compound  symmetry  theory  bulk modulus [GPa]
tetragonal Cu2TlBSe4  I-4, #82  DFT-PBEsol  72
hexagonal Sr2PdGa3  P-6m2, #187  DFT-PBEsol  50